DFT results

## orthorhombic CaInRh (Pnma, no. 62)
DFT (r2SCAN) results
highest phonon energy: 26 meV

## tetragonal Au₃Ge₄Sr₂Zn (P4̄m2, no. 115)
PBEsol+SOC results
highest phonon energy: 26 meV

## Pd3Se2 (R32)
DFT (r2SCAN) results
highest phonon energy: 27 meV

## orthorhombic Al₂GaGe₂RhSc₃ (Amm2, no. 38)
DFT (r2SCAN) results
highest phonon energy: 46 meV

## hexagonal Al₆CoGe₂ (P6̄2m, no. 189)
DFT (r2SCAN) results
highest phonon energy: 46 meV

## tetragonal AsIrLa (I4₁md, no. 109)
DFT (r2SCAN) results
highest phonon energy: 30 meV

## tetragonal LaOs₂Si₂ (I4/mmm, no. 139)
PBEsol+SOC results
highest phonon energy: 50 meV

## Ba2PtCu (R3m)
PBEsol+SOC results
highest phonon energy: 21 meV

## orthorhombic AsGeSc₂ (Cmcm, no. 63)
DFT (r2SCAN) results
highest phonon energy: 37 meV

## ZrIrSi (Pnma)
DFT (r2SCAN) results
highest phonon energy: 52 meV

## G-phase Al₁₆Ni₇Ti₆
DFT (r2SCAN) results
highest phonon energy: 54 meV

## LaRh (Cmcm)
DFT (r2SCAN) results
highest phonon energy: 20 meV

## thortveitite (scandium disilicate) (C2/m, no. 12), holes
PBEsol on HSE06 bands results
remark: At their thermal speed the carriers would travel less than 0.5 nm between collisions, so transport in bands, which the calculation assumes, doesn't hold
highest phonon energy: 152 meV

## tetragonal Au₂InPd₅ (I4/mmm, no. 139)
DFT (r2SCAN) results
highest phonon energy: 25 meV

## NbB2 (I41/amd)
DFT (r2SCAN) results
highest phonon energy: 97 meV

## D019 Ti3Ga (P63/mmc)
DFT (r2SCAN) results
highest phonon energy: 37 meV

## Nb6AlTe (Pm-3)
DFT (r2SCAN) results
highest phonon energy: 36 meV

## orthorhombic B₂TaTi (Amm2, no. 38)
DFT (r2SCAN) results
highest phonon energy: 90 meV

## indium(III) antimonide-IV (Cmcm, no. 63)
DFT (r2SCAN) results
highest phonon energy: 19 meV

## tetragonal Mo₃Nb₂Ta (P4/mmm, no. 123)
PBEsol+SOC results
highest phonon energy: 32 meV

## cubic As₃La₄ (I4̄3d, no. 220)
DFT (r2SCAN) results
highest phonon energy: 21 meV

## cubic Ag₃Pt (Pm3̄m, no. 221)
DFT (r2SCAN) results
highest phonon energy: 23 meV

## rhombohedral GaNSc₂ (R3̄m, no. 166)
DFT (r2SCAN) results
highest phonon energy: 64 meV

## monoclinic AsPSe₂Y₄ (P2/m, no. 10)
DFT (r2SCAN) results
highest phonon energy: 38 meV